First-principles data

With HSE06 + one-dimensional multiphonon theory, we obtain for Y on Sn's site in rutile SnO2 in P42/mnm (net spin 2 μB at charge +1 and 1 μB at charge 0) (remark: the carrier changes its orbital on the way; from an extrapolated curve; such values missed their lab check badly, and real capture can be far faster) a hole capture cross section by direct multiphonon emission at 300 K for the defect in charge state 0 of 4.6e-17 cm², a hole capture cross section by direct multiphonon emission at 150 K for the defect in charge state 0 of 2.5e-18 cm², a hole capture cross section by direct multiphonon emission at 450 K for the defect in charge state 0 of 1.7e-16 cm², a Cp (300 K, direct multiphonon capture, defect charge q = 0 before capture) of 4.6e-10 cm³/s and an Ea of the hole-capture cross-section σp(T) around 300 K (initial charge state q = 0) of 0.09 eV.